ZrNb6N7 [R-3m] by DFT (PBEsol) → volume 10.7 Å3/atom
ordered Sc0.5In0.5N [P4/mmm], ε_[100] = -0.5%, uniaxial by PET-MAD-S 1.6 (machine-learned potential) → volume 11.9 Å3/atom